DFT results

crystal	symmetry	case	measured	theory	remark	result
ordered Mg0.5Hg0.5Te	R3m, #160	(11-20)-oriented surface, 6.9 Å thin film	-	GGA-PBEsol	-	computed VBM–CBM gap 1.28 eV
Al8P4Sb3As	R3m, #160	neutral Al-on-P antisite defect (site 2 of 2), 32-atom simulation cell	-	PBE+D3(BJ)	doubtful: the moment doesn't fit the electron count, so bands are partly filled on this k-mesh	computed gap between the highest occupied and lowest unoccupied levels 0.000 eV
TaW3Si8	P4/mmm, #123	neutral O at an interstitial site, 24-atom simulation cell	-	GGA-PBEsol	-	average DOS within approximately ±0.4 eV of the Fermi level 0.194 states/eV per atom
PtNiSi2	P4mm	(110) surface, 9.2 Å film	-	r²SCAN	-	E_vac − E_F 4.88 eV
HfTiGe2Si2	F222, #22	(1 1 0)-oriented surface, 4.3 Å thin film	-	GGA-PBEsol	-	E_vac − E_F 4.17 eV
ordered PtSi0.5Ge0.5	Pmc2_1, #26	-	-	GGA-PBE	-	volume 16.2 Å3/atom
GaY2N3	P3m1, #156	-	-	HSE06@PBE	-	computed largest E_g near the Fermi energy 2.036 eV; computed gap between the highest occupied and lowest unoccupied levels 2.036 eV
Fe2PCl	P4mm, #99	isolated sheet, 1 ML	-	GGA-PBE	-	computed VBM–CBM gap 0.00 eV
calcium chloride	Fm-3m, #225	-	CaCl2 (Pnnm): band gap = 10.5 eV (single crystal, XPS and quantum yield)	HSE06@PBE	-	computed VBM–CBM gap 6.43 eV
CoPtNi	Imm2, #44	-	-	vdW-DF-cx	-	average DOS within approximately ±0.2 eV of the Fermi level 0.998 states/eV per atom; avg. Fermi velocity v_F 3.105 10⁵ m/s; spin polarisation of the electronic states near the Fermi level -62.86 %; maximum spin magnetic moment on a single atom 1.804 Bohr magnetons
HfSi2N4	Pm, #6	-	-	optB86b-vdW	doubtful: it includes the strain energy of another functional's geometry	formation energy from the elements -1.23 eV atom⁻¹
Li4OI2	I4/mmm, #139	isolated sheet, 2-layer	-	PBEsol+D3(BJ)	-	computed VBM–CBM gap 4.47 eV